Computed values

V4O7F5 [#1] was studied in r2SCAN+U (remark: without LO-TO splitting), where its highest zone-center phonon frequency equals 1041 cm⁻¹.

Within r2SCAN meta-GGA, NaErO2 [#15] (remark: without LO-TO splitting) is found to have a highest zone-center phonon frequency of 567 cm⁻¹.

MgGa2TeSe3 [#1] was studied in r2SCAN+rVV10 (remark: without LO-TO splitting), where its highest zone-center phonon frequency equals 285 cm⁻¹.

Ni(HSeO3)2·4H2O [#15] was studied in r2SCAN+U+rVV10 (remark: without LO-TO splitting), where its highest zone-center phonon frequency equals 3517 cm⁻¹.

Within r2SCAN meta-GGA, Bi2InNbO7 [Imma] (remark: has imaginary modes; without LO-TO splitting) is found to have a highest zone-center phonon frequency of 869 cm⁻¹.

orthorhombic CsH2AsO4 was studied in r2SCAN meta-GGA (remark: without LO-TO splitting), where its highest zone-center phonon frequency equals 2687 cm⁻¹.

K2ZrO3 [#62] was studied in r2SCAN meta-GGA (remark: without LO-TO splitting), where its highest zone-center phonon frequency equals 738 cm⁻¹.

BaYBSe4 [#11] was studied in r2SCAN+rVV10 (remark: has imaginary modes; without LO-TO splitting), where its highest zone-center phonon frequency equals 573 cm⁻¹.